DFT results

According to r2SCAN, C on O's site near the interface of amorphous SiO2 on amorphous InGaZnO4 (model 2) (4.0 Å into the amorphous InGaZnO4 from interface 1) (remark: one site in one model; a metastable level in HSE06; the glass itself may hold the carrier; includes a wider rearrangement of the stack; the same calculation in HSE06 missed its lab check) has an ε(+2/+1) − E_VBM, a-InGaZnO4 of 1.28 eV and an ε(0/-1) − E_VBM, a-InGaZnO4 of 1.48 eV.